monoclinic LuInTeSe [Cm] by PET-OMAD-S (machine-learned potential) (remark: doubtful: the cell and its end members may not have kept one structure) → energy relative to the composition-weighted average of LuInSe$_{2}$ and LuInTe$_{2}$ in their R3m forms 10.32 meV atom⁻¹